{"compound": "Co at the Σ5 (310)[001] symmetric tilt grain boundary of Rh (fcc)", "system": "substituting for Rh, 4.38 solute atoms per nm²", "method": "DFT-LDA", "remark": "the solute changed the boundary's structure", "moment on the Co solute atom [Bohr magnetons]": 1.50}